MoSeTe, 2D sheet, +2.4% biaxial strain in its plane
functional: GLLB-SC
me*: 0.45 mₑ

BN (Fmm2), -2% uniaxial strain along [010]
functional: GFN1-xTB (tight binding)
me*: 0.94 mₑ